Calculated properties

| crystal | symmetry | system | method | remark | result |
|---|---|---|---|---|---|
| hexagonal V₅Ge₃ | P6₃/mcm, no. 193 | - | PBEsol | - | DOS within ~0.4 eV of E_F 0.975 states/eV per atom; spin polarisation in the vicinity of the Fermi level 0.75 %; max. atomic spin moment m_s 0.254 Bohr magnetons |
| tetragonal ScTaPd₆ | P4/mmm, no. 123 | - | r2SCAN | - | DOS within ~0.4 eV of E_F 0.438 states/eV per atom |
| orthorhombic CoCu₄Al₇ | Cmm2, no. 35 | P = 16 GPa | LDA | - | DOS within ~0.4 eV of E_F 0.372 states/eV per atom |
| orthorhombic TiMoGe | Pnma, no. 62 | - | r2SCAN | - | DOS within ~0.4 eV of E_F 0.499 states/eV per atom |
| orthorhombic dimanganese nitride | Pbcn, no. 60 | non-spin-polarized | LDA | - | DOS within ~0.4 eV of E_F 1.294 states/eV per atom |
| monoclinic Sc₃RhGaAl₂SnGe | Pm, no. 6 | - | HSE06 | - | DOS within ~0.4 eV of E_F 0.262 states/eV per atom |
| monoclinic Sb₅BP₆ | C2/m, no. 12 | cell parameters taken from In₅BP₆ | PBEsol | - | DOS within ~0.4 eV of E_F 0.396 states/eV per atom |
| trigonal Eu₂YAl₆Ge₆ | P3̄1m, no. 162 | - | PBEsol | - | DOS within ~0.4 eV of E_F 0.924 states/eV per atom; spin polarisation in the vicinity of the Fermi level 78.72 %; max. atomic spin moment m_s 6.513 Bohr magnetons |
| rhombohedral ordered TaSe₀.₇₅S₁.₂₅ | R3m, no. 160 | - | rev-vdW-DF2 | - | DOS within ~0.4 eV of E_F 0.470 states/eV per atom |
| MnNi2 | P21/m | +3% uniaxial strain along [100], other dimensions held | PBEsol | - | DOS within ~0.4 eV of E_F 1.291 states/eV per atom; max. atomic spin moment m_s 2.891 Bohr magnetons; elastic strain energy 8.207 meV atom⁻¹; tension-positive uniaxial stress 7.836 GPa |
| orthorhombic AlGaNAs | Pmm2, no. 25 | Pmm2 ordering, 22% unlike pairs | LDA | - | DOS within ~0.4 eV of E_F 0.153 states/eV per atom |
| monoclinic TaPtSe₄ | P2/m, no. 10 | - | MS-B86bl | doubtful: the cell's symmetry or starting geometry may have kept it from a lower structure | DOS within ~0.4 eV of E_F 0.473 states/eV per atom |